1. Y2Co5Sb2 (P4/mmm): DFT (r2SCAN) (remark: doubtful; without LO-TO splitting) highest optical phonon frequency at Γ 260 cm-1
2. Mg2AlVO6 (R3): DFT-PBEsol (remark: without LO-TO splitting) highest optical phonon frequency at Γ 744 cm-1
3. LaAuPb (P63mc): SevenNet-l3i5 (machine-learned potential) (remark: without LO-TO splitting) highest optical phonon frequency at Γ 110 cm-1
4. C51H33Cl3O4S4 (P1): rVV10 (remark: without LO-TO splitting) highest optical phonon frequency at Γ 3135 cm-1
5. SrPdSb3 (I4mm): PET-OMat-S (machine-learned potential) (remark: without LO-TO splitting) highest optical phonon frequency at Γ 154 cm-1
6. AuCuSnTe3 (P2_1/m): PET-OMAD-S (machine-learned potential) (remark: without LO-TO splitting) highest optical phonon frequency at Γ 219 cm-1
7. SrLi2Pt (Cmcm): hybrid DFT (HSE06) (remark: without LO-TO splitting) highest optical phonon frequency at Γ 380 cm-1
8. NiAl3 (Pmmm), -0.8% biaxial strain in the (001) plane: vdW-DF (remark: without LO-TO splitting) highest optical phonon frequency at Γ 351 cm-1
9. Ti4CrAlN2 (P-6m2): MACE-MPA-0 (machine-learned potential) (remark: without LO-TO splitting) highest optical phonon frequency at Γ 504 cm-1
10. Sc2Pd3Au4 (C2/m): PET-MAD-S 1.6 (machine-learned potential) (remark: without LO-TO splitting) highest optical phonon frequency at Γ 213 cm-1
11. CoPdSi4 (P4/mmm): PET-OMat-S (machine-learned potential) (remark: without LO-TO splitting) highest optical phonon frequency at Γ 365 cm-1
12. Au2AgSb (P4/mmm): SevenNet-l3i5 (machine-learned potential) (remark: without LO-TO splitting) highest optical phonon frequency at Γ 130 cm-1